Simulation summary

Crystal & Case & Functional & Remark & Zn 2p core-level binding energy shift relative to the Zn average in the defect-free film [eV] \\
\hline
amorphous InGaZnO4 & Zn atom (neighbours O at 1.89, 1.94, 1.95 and 1.99 Å; nearest metal Zn at 2.90 Å; 2.52 Å from the defect) at interstitial H (charge +1; as a hydroxyl; nearest metals In at 2.4 Å, Zn at 2.5 Å, Zn at 2.6 Å, In at 2.6 Å and Ga at 2.7 Å) & r²SCAN ΔSCF & not checked against measurements; a learned potential made the glass; without the cell's charged background, about 0.2 eV higher per unit of positive charge & 0.28 \\